First-principles data

With r2SCAN, we obtain for ZrCd3 (space group I4/mmm) a DOS within ~0.2 eV of E$_F$ of 0.435 states/eV per atom. With LDA, we obtain for cubic FeNi$_3$ (space group Fm$\bar{3}$m, #225) (remark: doubtful) a DOS within ~0.2 eV of E$_F$ of 1.026 states/eV per atom and a DOS spin polarization near E$_F$ of -50.33 %.